Calculated properties

crystal & space group & system & theory & rigid-body separation energy E$_{sep}$ at a crack opening of 2.2 Å [J m⁻²] & unrelaxed cleavage energy at full separation [J m⁻²] \\
\hline
Cu & Fm$\bar{3}$m & cleavage through a sheet of Ge on Cu sites in the (100) plane, Ge coverage 3.92 atoms nm⁻² or 1 per 4 primitive 1×1 cells, no net cell charge, cleavage through a 1.79 Å interlayer gap & r²SCAN & 2.780 & 3.069 \\